Simulation summary

At the SCAN+rVV10 level, substitutional Lu on the Zr site (Lu_Zr) in m-zirconium(IV) oxide (6.25% Lu doping) shows a M_tot per cell of 1 μ_B and a maximum spin magnetic moment on a single atom of 0.097 μ_B.
At the r2SCAN level, substitutional Bi on the Be site (Bi_Be) in B3 beryllium monosulfide (3.7% Bi doping) (remark: doubtful: the moment doesn't fit the electron count, so bands are partly filled on this k-mesh) shows a M_tot per cell of 0.554 μ_B and a maximum spin magnetic moment on a single atom of 0.108 μ_B.